DFT results

According to DFT-HSE06, O interstitial in 2:1:2 (In:Ga:Zn) amorphous In-Ga-Zn oxide (at a site where it rests at charge 0 as a peroxide ion, with O bonded to Zn at 1.99 Å, Zn at 2.05 Å, and O bonded to Ga at 2.10 Å, In at 2.24 Å, Zn at 2.25 Å) (remark: a learned potential made the glass; not checked against measurements, and a related check on crystals missed; a single hole may be bound too weakly; one site in one model) has a correlation energy U including structural relaxation of -1.04 eV. At the DD-PBE0 level, a single N-for-O substitution in an amorphous oxide with cation composition In:Ga:Zn = 2:3:1 (3-fold O site, pre-defect distances 1.83/1.87 Å to Ga and 2.16 Å to In) (remark: a learned potential made the glass; not checked against measurements, and a related check on crystals missed; a single hole may be bound too weakly; one site in one model) shows a correlation energy U including structural relaxation of -0.13 eV.